Computed values

Compound; Space group; Case; Theory; Remark; Result
Y4Ag2InGa; R-3m; (11-20) surface, 5.1 Å film; r2SCAN+D3(BJ)-ATM; -; N(E) within ~0.2 eV of EF 0.867 states/eV per atom
C5 Mo2 Si3; Imm2; -; DFT-LDA; -; N(E) within ~0.2 eV of EF 0.407 states/eV per atom
Fe2 Mn1 Ni2 Pt1; P4mm; (110) slab, 7.4 Å film; r²SCAN; not the ground state; "N(E) within ~0.2 eV of EF 0.737 states/eV per atom; spin polarization P close to the Fermi level -45.33 %; maximum atom-resolved spin moment 4.190 Bohr magnetons"
Ga1 P1 Sb1 Sr2; P2_1/m; (100) slab, 13.9 Å film; GGA-PBEsol; -; N(E) within ~0.2 eV of EF 0.343 states/eV per atom
Cu1 Ir2 Zn1; P4mm; (110) slab, 5.7 Å film; BEEF-vdW; -; N(E) within ~0.2 eV of EF 0.960 states/eV per atom
Sc3Zn2Ga; P4/mmm; (110) surface, 7.0 Å film; r²SCAN; -; N(E) within ~0.2 eV of EF 0.879 states/eV per atom
Nb1 W1; P4/nmm; (001) slab, 12.9 Å film; r2SCAN+SOC; -; N(E) within ~0.2 eV of EF 1.050 states/eV per atom
Cu1 Ti1 Zr1; -; (110) slab, about 9 Å thick, with Au for the outermost Cu; r²SCAN; -; "N(E) within ~0.2 eV of EF 0.739 states/eV per atom; spin polarization P close to the Fermi level 15.29 %; maximum atom-resolved spin moment 0.987 Bohr magnetons"